DFT results

[ωB97M-V//ωB97X-D3(BJ)] gaseous PtBr2(CO), name: dibromo(carbonyl)platinum (remark: not checked against measurements): ionisation energy (vertical) = 9.62 eV, ionization energy (adiabatic) = 9.49 eV, vertical electron affinity EA_v = 2.63 eV, EA (adiabatic) = 3.23 eV, first VDE of the corresponding monoanion = 3.69 eV
[PBE0-D3(BJ)//ωB97X-D3(BJ)] gaseous LuCl3, name: lutetium trichloride (remark: not checked against measurements): ionisation energy (vertical) = 11.01 eV, ionization energy (adiabatic) = 10.56 eV, vertical electron affinity EA_v = 1.48 eV, EA (adiabatic) = 1.58 eV, first VDE of the corresponding monoanion = 1.79 eV
[B2GP-PLYP-D3(BJ)//ωB97X-D3(BJ)] gaseous Se2, name: diselenium (remark: not checked against measurements): ionisation energy (vertical) = 8.76 eV, ionization energy (adiabatic) = 8.79 eV, vertical electron affinity EA_v = 1.66 eV, first VDE of the corresponding monoanion = 1.89 eV
[CCSD(T)//ωB97X-D3(BJ)] gaseous RhBr(CO), name: bromo(carbonyl)rhodium (remark: not checked against measurements): ionisation energy (vertical) = 9.24 eV, ionization energy (adiabatic) = 8.94 eV, vertical electron affinity EA_v = 2.80 eV, EA (adiabatic) = 3.01 eV, first VDE of the corresponding monoanion = 3.13 eV